## PdSc (Pnma, No. 62)
r2SCAN results
interband ε2 (3 eV): 9.0
interband ε2 (5 eV): 11

## CuKSe3 (C2/c, No. 15)
r²SCAN+rVV10 results
interband ε2 (3 eV): 6.0
interband ε2 (5 eV): 3.7

## Ga12MgZn6 (R-3, No. 148)
r2SCAN results
interband ε2 (3 eV): 11
interband ε2 (5 eV): 2.5

## PrPd2As2 (I4/mmm)
r2SCAN results
interband ε2 (0.5 eV): 35
interband ε2 (0.75 eV): 32
interband ε2 (1 eV): 32
interband ε2 (1.25 eV): 25
interband ε2 (1.5 eV): 19
interband ε2 (2 eV): 13